Crystal, Symmetry, Method, Bulk modulus [GPa], observed
cubic GaSb, -, r2SCAN, 53, "bulk modulus = 58 GPa (zincblende, low-temperature limit)"
Zn₂Ti₄O, "C2/m, #12", r2SCAN, 138, -
CdPb₂O₂Br₂, "C2/m, #12", r²SCAN+rVV10, 35, -
Zr5As2Te4, R-3m, r²SCAN+D4, 54, -
NaSH, P21/m, r²SCAN+rVV10, 25, -
ordered ZnTe₀.₂Se₀.₈, "I-4m2, #119", r²SCAN+rVV10, 64, -
Sr₂SiTe₂Se₂, "P2₁/m, #11", r²SCAN+rVV10, 34, -
CaTeF₆, "Fm-3m, #225", r²SCAN+rVV10, 59, -
V₃Ta₂Si, "P6₃/mmc, #194", PBEsol, 213, -
Cd2Sn2As3N, C2, r2SCAN, 66, -
NiDySi₂, "Cmcm, #63", r2SCAN, 134, -
Ag16Hg7Ge8NbS32, P1, r2SCAN, 54, -
LaSi2, P6/mmm, r2SCAN, 82, -
Ru₂CaAs₂, "I4/mmm, #139", r2SCAN, 104, -
ReCaN₃, "C2/c, #15", r2SCAN, 57, -
Cu₃Ni₄GeV₁₆O₄₈, "C2, #5", r2SCAN, 70, -